Mg₂ZnGa₅ (#55) by DFT-r2SCAN → interband ε2 at 0.5 eV 165, interband ε2 at 0.75 eV 87, interband ε2 at 1 eV 65, interband ε2 at 1.25 eV 76, interband ε2 at 1.5 eV 48, interband ε2 at 2 eV 17
ICl₅ (#6) by r²SCAN+rVV10 → interband ε2 at 3 eV 1.7, interband ε2 at 5 eV 5.0
YPd₅Al₂ (#139) by DFT-r2SCAN → interband ε2 at 0.5 eV 41, interband ε2 at 0.75 eV 23, interband ε2 at 1 eV 23, interband ε2 at 1.25 eV 23, interband ε2 at 1.5 eV 31, interband ε2 at 2 eV 15
FeNiAl₂ (#123) by DFT-r2SCAN → interband ε2 at 0.5 eV 40, interband ε2 at 0.75 eV 30, interband ε2 at 1 eV 26, interband ε2 at 1.25 eV 24, interband ε2 at 1.5 eV 23, interband ε2 at 2 eV 18